Compound  Symmetry  Case  Functional  Remark  E_form [eV]
lithium silver aluminum sulfide (LiAgAl2S4)  No. 82  neutral vacancy on the Al sublattice (site 2 of 2), 32-atom cell, μi = μi(pure element)  AM05  doubtful: it includes the strain energy of another functional's geometry  6.15
strontium palladium phosphide (Sr2Pd5P2)  No. 123  neutral vacancy on the Sr sublattice (12-fold site), 36-atom cell, μi = μi(pure element)  r2SCAN  -  3.21
Mn-Fe-Ga compound Mn2Fe3Ga3  No. 47  neutral vacancy on the Fe sublattice (site 2 of 3), 32-atom cell, μi = μi(pure element)  r2SCAN+rVV10  -  1.40
ordered Sn0.375Ge0.0625Si0.5625  No. 8  neutral vacancy on the Sn sublattice (site 1 of 6), 48-atom cell, μi = μi(pure element)  LDA  doubtful: it includes the strain energy of another functional's geometry  2.91
Sc4CdZnO8  F-43m  neutral O vacancy (next to 1 Cd and 3 Sc), 28-atom cell, from the pure elements  LDA  doubtful: it includes the strain energy of another functional's geometry  5.21
Si2C  No. 119  neutral vacancy on the Si sublattice (next to 4 C), 54-site supercell, μ_Si at the Si-rich limit  r2SCAN+rVV10  -  3.27
Be-Ta compound Be17Ta2  No. 166  neutral vacancy on the Ta sublattice, 38-site supercell, μ_Be at the Be-rich limit  PBEsol  -  1.89
manganese gallium germanide (Mn4GaGe3)  No. 146  neutral vacancy on the Ge sublattice, 32-atom cell, μi = μi(pure element)  LDA  doubtful: it includes the strain energy of another functional's geometry  2.66
Cd2HgZn5S8  P1  neutral Zn vacancy (site 4 of 5), 32-atom cell, from the pure elements  HSE06  doubtful: it includes the strain energy of another functional's geometry  5.31
Pt4S4Se3Te  No. 156  neutral vacancy on the S sublattice (site 4 of 4), 36-atom cell, μi = μi(pure element)  r2SCAN  doubtful: it includes the strain energy of another functional's geometry  1.83
Ni-Al-Sn compound NiAlSn  No. 216  neutral vacancy on the Ni sublattice, 24-atom cell, μi = μi(pure element)  r2SCAN  -  1.63
strontium hafnium phosphide (SrHfP2)  No. 160  neutral Li interstitial, 28-atom cell, μi = μi(pure element)  MACE-MPA-0 (machine-learned potential)  -  -0.47